Computed values

- rock-salt TaC (Fm-3m), (001) surface, 8.9 Å film: rev-vdW-DF2 (remark: doubtful: it includes the strain energy of another functional's geometry) γ<sub>surf</sub> 1.98 J/m2; vs experimental value: TaC (phase not stated): mean surface energy = 1.29 J/m² (1373 K)